DFT results

Hg3ZnSTe3 [R3m]
functional: Stillinger-Weber (force field)
lowest Γ-point phonon frequency excluding acoustic modes (imaginary reported as negative): 52.93 cm⁻¹

Sr2Sb2O7 [Imma, No. 74], -2.4% biaxial strain in the (001) plane
functional: GGA-PBEsol
lowest Γ-point phonon frequency excluding acoustic modes (imaginary reported as negative): 49.01 cm⁻¹
relative permittivity εr (electronic contribution, averaged over directions): 4.034
isotropically averaged refractive index n(λ → ∞): 2.009